- Ga2Pt3 (R-3), (0001)-oriented surface: PBEsol work function φ 5.0 eV
- PtSiS (P2_13), (100)-oriented surface: r²SCAN surface energy per unit area 1.3 J m⁻²
- Tc2MoSi (P4/mmm), (311)-oriented surface: PBEsol surface energy per unit area 2.7 J m⁻²
- ScZrTc4 (P63mc): r²SCAN E_f -0.3 eV per atom
- ordered Hf0.5Zr0.5 (R-3m), (0001)-oriented surface: r2SCAN+D4 surface energy per unit area 1.7 J m⁻²
- ScYTe6 (Pmmn): r2SCAN+rVV10 magnetic moment per atom 0.0 μ_B/atom
- Tb3O4F (R-3m): r²SCAN E_f -4.0 eV per atom
- TaSr2O4 (I4/mmm): r²SCAN E_f -3.1 eV per atom
- Sc2B2Se (P-6m2), (11-23)-oriented surface: r²SCAN work function φ 3.6 eV
- GeIrTe (P2_13): r2SCAN, with independent particles film k at 193 nm 2.33, thin-film refractive index (n) at λ = 193 nm 1.64, absorber thickness for OD = 3 at λ = 193 nm 46 nm
- ReHo6O12 (P2_1/c): HSE06 (remark: 4f levels left out) calculated electronic band gap 2.2 eV
- LiHf3N4 (I4/mmm): r²SCAN minimum plasma energy over polarizations 4.13 eV, intermediate-to-maximum principal plasma frequency ratio 1, solar absorptance of a flat surface 49 %, luminous transmittance in daylight (10 nm film) 89 %, plasmonic quality factor −ε1/ε2 at 633 nm 0.00, reflectance (633 nm) 21 %
- Pb5Ca (P4/mmm), (112)-oriented surface: r²SCAN work function φ 3.6 eV
- Ca7(CN2)3F8 (C2/m), gap: own, wavelength: 589, thickness: 500: r²SCAN calculated absorption onset offset E_onset − Eg 0.74 eV, calculated Kane energy at the minimum direct band gap 0.17 eV, refractive index at 589 nm 1.69, birefringence Δn at 589 nm 0.342
- VLiS2 (P6_3/mmc): HSE06 calculated electronic band gap 1.5 eV
- ZnLaPO (P4/nmm): r2SCAN with independent particles and HSE06's gap, where absorption reaches 1 per μm (remark: 1.23 eV above the gap) E(α = 1 μm⁻¹) 2.64 eV